DFT results

## YInGa2N4 (I-4), -3.6% biaxial strain in the (001) plane, other dimensions held
PET-OMat-S (machine-learned potential) results
energy relative to the unstrained cell: 37.66 meV/atom
mean in-plane stress, positive in tension: -12.63 GPa

## ZnS (P3m1), +1% biaxial strain in the (11-20) plane
MACE-MPA-0 (machine-learned potential) results
energy relative to the unstrained cell: 1.606 meV/atom
mean in-plane stress, positive in tension: 1.271 GPa

## InGa3P3Sb (P3m1), -0.8% biaxial strain in the (11-20) plane
r²SCAN results
energy relative to the unstrained cell: 1.164 meV/atom
mean in-plane stress, positive in tension: -1.091 GPa

## BaLuO$_6$I (P312), (0001)-plane biaxial strain: +2%
r²SCAN results
energy relative to the unstrained cell: 8.855 meV/atom
mean in-plane stress, positive in tension: 4.257 GPa

## cubic AlP, (110)-plane biaxial strain: +1%
r²SCAN results
energy relative to the unstrained cell: 2.405 meV/atom
mean in-plane stress, positive in tension: 1.883 GPa

## Al$_2$NP (P3m1), (0001)-plane biaxial strain: +1%, cell clamped out of plane
vdW-DF2 results
energy relative to the unstrained cell: 2.224 meV/atom
mean in-plane stress, positive in tension: 2.283 GPa

## BaSrBi$_2$S$_5$ (Cm), +2.4% [100]/[010] shear strain
GGA-PBEsol results
energy relative to the unstrained cell: 1.220 meV/atom
shear stress: 0.569 GPa

## L10 NiFe (P4/mmm), -3% uniaxial strain along [100]
HSE results
remark: doubtful
energy relative to the unstrained cell: 10.08 meV/atom

## marcasite-type RuAs2 (Pnnm), +2% uniaxial strain along [001]
LDA results
energy relative to the unstrained cell: 4.521 meV/atom
uniaxial stress, positive in tension: 4.603 GPa

## CsInBr2 (R-3m), +2.25% biaxial strain in the (0001) plane, other dimensions held
mBEEF results
energy relative to the unstrained cell: 3.598 meV/atom
mean in-plane stress, positive in tension: 0.637 GPa

## γ-Ge$_2$SiN$_4$, (111)-plane biaxial strain: +1%
GGA-PBEsol results
energy relative to the unstrained cell: 3.782 meV/atom
mean in-plane stress, positive in tension: 6.327 GPa

## ordered MgZn$_{0.5}$Cd$_{0.5}$PtO$_4$ (Imm2), -1% uniaxial strain parallel to [010]
MACE-MPA-0+D3(BJ) (machine-learned potential) results
energy relative to the unstrained cell: 0.634 meV/atom
uniaxial stress, positive in tension: -1.704 GPa

## BeZn$_4$S$_5$ (I-4m2), (001)-plane biaxial strain: +2.4%, cell clamped out of plane
PET-OMAD-S+D3(BJ) (machine-learned potential) results
energy relative to the unstrained cell: 10.99 meV/atom
mean in-plane stress, positive in tension: 3.957 GPa

## Al3P2Sb (I-4m2), +1% biaxial strain in the (001) plane
LDA results
energy relative to the unstrained cell: 1.481 meV/atom
mean in-plane stress, positive in tension: 1.079 GPa

## alpha-SnS (Pnma), (100)-plane biaxial strain: +2%
GGA-PBEsol results
remark: doubtful: it relaxed to a cell whose proportions differ from the given one's by over 8%
energy relative to the unstrained cell: 4.833 meV/atom
mean in-plane stress, positive in tension: 1.574 GPa

## zinc-blende GaAs (F-43m), +6.75% [001]/[110] shear strain
AM05 results
energy relative to the unstrained cell: 18.46 meV/atom
shear stress: 3.658 GPa

## ordered Si$_{0.5}$Ge$_{0.5}$ (R-3m), (0001)-plane biaxial strain: -0.75%
MACE-MPA-0 (machine-learned potential) results
energy relative to the unstrained cell: 1.402 meV/atom
mean in-plane stress, positive in tension: -1.402 GPa

## ordered AlP$_{0.5}$Sb$_{0.5}$ (R3m), (0001)-plane biaxial strain: -1.2%
LAK results
energy relative to the unstrained cell: 3.549 meV/atom
mean in-plane stress, positive in tension: -1.875 GPa

## chalcopyrite ZnSnN$_2$ (I-42d), (001)-plane biaxial strain: +1%, cell clamped out of plane
r²SCAN+D3(BJ) results
energy relative to the unstrained cell: 2.665 meV/atom
mean in-plane stress, positive in tension: 3.136 GPa

## B$_3$NP$_2$ (Imm2), +3.6% uniaxial strain parallel to [001]
GFN1-xTB (tight binding) results
energy relative to the unstrained cell: 13.15 meV/atom
uniaxial stress, positive in tension: 12.14 GPa

## trirutile-type MgTa$_2$O$_6$, ε = +1.6% along [110], all other strain components zero
r²SCAN results
energy relative to the unstrained cell: 3.610 meV/atom
uniaxial stress, positive in tension: 6.219 GPa

## Rb$_2$PdHg$_2$Cl$_8$ (C2/m), +2.25% [010]/[001] shear strain
r²SCAN results
energy relative to the unstrained cell: 0.179 meV/atom
shear stress: 0.091 GPa

## beta-InSe (P6$_3$/mmc), +0.5% uniaxial strain parallel to [11-20]
rVV10 results
energy relative to the unstrained cell: 0.112 meV/atom
uniaxial stress, positive in tension: 0.241 GPa

## Mn2Ge (P63/mmc), +4.5% shear strain between [0001] and [11-20]
MACE-MPA-0 (machine-learned potential) results
energy relative to the unstrained cell: 3.080 meV/atom
shear stress: 1.673 GPa

## 2H-SnS$_2$, -3% uniaxial strain parallel to [1-100]
PET-OMAD-S+D3(BJ) (machine-learned potential) results
energy relative to the unstrained cell: 6.560 meV/atom
uniaxial stress, positive in tension: -3.416 GPa

## Ag$_2$SnPbBr$_6$ (Cm), (001)-plane biaxial strain: +2%
r²SCAN results
energy relative to the unstrained cell: 1.508 meV/atom
mean in-plane stress, positive in tension: 0.307 GPa

## ordered Cd$_{0.25}$Hg$_{0.75}$Te (I-42m), +2.25% [001]/[110] shear strain
r²SCAN results
energy relative to the unstrained cell: 1.079 meV/atom
shear stress: 0.442 GPa

## Ag4AuSn (C2), -1.2% uniaxial strain along [001]
PET-MAD-S 1.6 (machine-learned potential) results
energy relative to the unstrained cell: 0.725 meV/atom
uniaxial stress, positive in tension: -1.025 GPa

## low-pressure Mg$_3$BN$_3$, (11-20)-plane biaxial strain: +0.5%
GGA-PBEsol results
energy relative to the unstrained cell: 0.318 meV/atom
mean in-plane stress, positive in tension: 0.922 GPa

## Na$_3$H$_2$At (I4/mmm), (001)-plane biaxial strain: +2%
PET-MAD-S 1.6+D3(BJ) (machine-learned potential) results
energy relative to the unstrained cell: 2.391 meV/atom
mean in-plane stress, positive in tension: 0.904 GPa

## AgLi$_2$LaP$_2$ (P-3m1), +1.5% uniaxial strain parallel to [0001]
r²SCAN results
energy relative to the unstrained cell: 1.481 meV/atom
uniaxial stress, positive in tension: 1.725 GPa

## BeSe (P4/nmm), ε = +1% along [100], all other strain components zero
GFN1-xTB (tight binding) results
energy relative to the unstrained cell: 0.629 meV/atom
uniaxial stress, positive in tension: 1.054 GPa